HfO2/SiO2 on Si(110), Si dangling bond (backed by three Si, a centre of the Pb family) near the interface, 0.9 Å into the Si from interface 1, the upper (110) face of Si against SiO2 by hybrid DFT (HSE06) (remark: one site in one model) → integrated spin density in charge state 0 1 Bohr magnetons, nearest-neighbour distance of the Si atom (Si–Si), q = 0 2.298 Å, atomic charge of Si in the intrinsic atomic orbital basis, charge state 0 -0.09 e, maximum on-site spin moment from Hirshfeld partitioning, on Si, charge state 0 0.52 Bohr magnetons
Si4O5N2/Si(001), Si dangling bond (backed by three Si, a model of the Pb1 centre) with added SH near the interface, Si side of interface 2, d = 1.1 Å by hybrid DFT (HSE06) (remark: one site in one model) → integrated spin density in charge state 0 0.00 Bohr magnetons
W-on-S substitutional defect in unsupported monolayer 2H-WS2 subjected to 2% equibiaxial compression by hybrid DFT (HSE06) (remark: the same atoms are lower as another defect; such sites, shapes and spins missed their lab check) → spin magnetic moment per supercell, charge state +1 1 Bohr magnetons, spin magnetic moment per supercell, charge state 0 2 Bohr magnetons, spin magnetic moment per supercell, charge state -1 3 Bohr magnetons
Na on In's site in free-standing monolayer InSe by hybrid DFT (HSE06) (remark: the same atoms are lower as another defect; such sites, shapes and spins missed their lab check) → spin magnetic moment per supercell, charge state +2 0.0 Bohr magnetons, shortest Na–Se interatomic distance at charge +2 2.79 Å, Bader (QTAIM) charge of the Na atom, q = +2 0.83 e, spin magnetic moment per supercell, charge state +1 1 Bohr magnetons, shortest Na–Se interatomic distance at charge +1 2.77 Å, Bader (QTAIM) charge of the Na atom, q = +1 0.83 e
an O vacancy with added 2 H near the interface of amorphous HfO2 on amorphous InGa3Zn2O8, 2.0 Å into the amorphous HfO2 from interface 1 by hybrid DFT (HSE06) (remark: one site in one model; the passivant doesn't stay bonded at the defect) → integrated spin density in charge state +4 0.00 Bohr magnetons
excess La atom in a SiC:H dielectric with 42% H, charge state 0, ground-state site in each structural model, averaged over models by DFT (r2SCAN) (remark: the glass is a bond-switching model; charge or spin leaves the guest in some cells) → total spin moment of the cell 1 Bohr magnetons
Te on Se's site in free-standing monolayer 1T-SnSe2 by hybrid DFT (HSE06) (remark: such sites, shapes and spins missed their lab check) → spin magnetic moment per supercell, charge state +2 0.0 Bohr magnetons, shortest Te–Se interatomic distance at charge +2 2.58 Å, Bader (QTAIM) charge of the Te atom, q = +2 -0.05 e, spin magnetic moment per supercell, charge state +1 1 Bohr magnetons, shortest Te–Sn interatomic distance at charge +1 2.90 Å, Bader (QTAIM) charge of the Te atom, q = +1 -0.31 e
an O vacancy with added N near the interface of amorphous HfO2 on amorphous In2O3, 1.0 Å into the amorphous HfO2 from interface 1 by hybrid DFT (HSE06) (remark: one site in one model) → integrated spin density in charge state -1 0.00 Bohr magnetons, distance from the N atom to its nearest bonded neighbor, In, in the -1 charge state 2.124 Å, atomic charge of N in the intrinsic atomic orbital basis, charge state -1 -0.96 e
an adatom of Cu on free-standing monolayer h-BN by hybrid DFT (HSE06) (remark: such sites, shapes and spins missed their lab check) → spin magnetic moment per supercell, charge state +1 0.0 Bohr magnetons, shortest Cu–N interatomic distance at charge +1 2.25 Å, Bader (QTAIM) charge of the Cu atom, q = +1 0.72 e, spin magnetic moment per supercell, charge state 0 1 Bohr magnetons, shortest Cu–N interatomic distance at charge 0 2.31 Å, Bader (QTAIM) charge of the Cu atom, q = 0 0.00 e
Ga dangling bond (backed by three As) with added H near the interface of Al2O3 on In0.5Ga0.5As(110), 0.8-Å depth in In0.5Ga0.5As relative to interface 2, where the lower (110) face of In0.5Ga0.5As meets Al2O3 by hybrid DFT (HSE06) (remark: one site in one model) → integrated spin density in charge state 0 0.00 Bohr magnetons
single Cl atom on a pristine freestanding hexagonal SiO2 bilayer, at its deepest site by RPBE-D3(0) on r2SCAN+rVV10 geometries → M_tot (spin) 1 Bohr magnetons
near-interface V_N, Si3N4 on the polar faces of GaN, in GaN, 1.4 Å from interface 1 (GaN (0001), Ga face, against Si3N4), 4 Ga neighbours by hybrid DFT (HSE06) (remark: one site in one model) → integrated spin density in charge state 0 1 Bohr magnetons, d_min(Ga–Ga) across the vacancy, q = 0 2.85 Å, maximum on-site spin moment from Hirshfeld partitioning, on Ga, charge state 0 0.21 Bohr magnetons